{"compound": "Al substituting for Si at the coincidence interface of C54 TiSi2(001) with Ta-terminated WC-type TaN(0001)", "system": "most stable site, one solute atom per 1.38 nm², matched at 7:19 surface cells, rotated by 4.2°, TaN strained by -1.2% and -1.8%, with a the shortest axis and c the longest", "method": "DFT-r2SCAN", "remark": "an idealized interface, with no sites tried inside the TaN; the host has moments that may be an artifact", "distance between the aluminum solute and its closest silicon neighbor [Å]": 2.52, "distance between the aluminum solute and its closest titanium neighbor [Å]": 2.61, "distance between the aluminum solute and its closest tantalum neighbor [Å]": 2.63, "QTAIM charge of the Al solute [e]": 0.86, "Voronoi cell volume of the Al solute [Å^3]": 15.9}